{"formula": "CH2C(a) → CH2(a) + C(a) on the ruthenium (10-11) surface", "xc": "RPBE//rev-vdW-DF2", "remark": "not checked against measurements", "reaction energy for separately adsorbed reactants and products [eV]": -0.33}
{"formula": "elementary step CH3CH2I* + * → CH2CH2I* + H* on Mo(110)", "xc": "rev-vdW-DF2", "remark": "not checked against measurements", "reaction energy for separately adsorbed reactants and products [eV]": 0.33}
{"formula": "amorphous SiO2 with 4.1 OH/nm²", "case": "reaction [C11H19O2]* + Ru(tmm)(CO)3 → [C11H19O2]Ru(tmm)(CO)2* + CO (Ru(tmm)(CO)3 = tricarbonyl(trimethylenemethane)ruthenium) at a full inhibitor layer of 2,2,6,6-tetramethyl-3,5-heptanedione (enol) (bound by Hthd + OH* → C11H19O2* + H2O; 1.4 per nm²), A = 1.45 nm² per cell", "xc": "optB88-vdW//r2SCAN+rVV10", "remark": "not checked against measurements; one patch of a glass that a learned potential made; the reference layer relaxed to a lower form; the slab has a lower form", "reaction energy with the products still adsorbed, referenced to the separated reactants [eV]": 1.21, "ΔE, separated reactants → separated products [eV]": 1.22}